Calculated properties

* the reaction SiH3N(CH3)2* → SiH2N(CH3)2* + H* on Si-terminated CoSi2(111) precovered with 16.1 Si per nm², 1.12 nm² cell: r2SCAN+rVV10//rev-vdW-DF2 (remark: the same calculation in rev-vdW-DF2 missed its lab check on clean surfaces' barriers) activation barrier from the adsorbed reactant 0.44 eV, energy of the transition state relative to the gas-phase reactant -0.56 eV
* surface reaction CH3C(C)N_ads → CH3CC_ads + N_ads on single-crystal Mo(321): optB88-vdW//rev-vdW-DF2 (remark: the same calculation in rev-vdW-DF2 missed its lab check) activation barrier from the adsorbed reactant 0.91 eV
* CH3NCO(ads) → CH3N(ads) + CO(ads) on Ru(10-11): r2SCAN+rVV10//rev-vdW-DF2 (remark: the same calculation in rev-vdW-DF2 missed its lab check) activation barrier from the adsorbed reactant 0.42 eV, energy of the transition state relative to the gas-phase reactant -2.00 eV
* the reaction CH3CH2C(O)CHCHCHCH* → CH3CHC(O)CHCHCHCH* + H* on Ir(111): r2SCAN+rVV10//rev-vdW-DF2 (remark: the same calculation in rev-vdW-DF2 missed its lab check) activation barrier from the adsorbed reactant 0.39 eV